Simulation summary

Formula & Symmetry & System & Method & ΔE per interstitial when the relaxation is started instead from the site chosen by a machine-learned potential [eV] \\
\hline
orthorhombic titanium silicide TiSi$_{2}$ & Cmcm, #63 & randomly placed interstitial O atoms, 3.0 per 100 lattice sites, begun on the site that a later DFT search found & PBEsol & 0.19 \\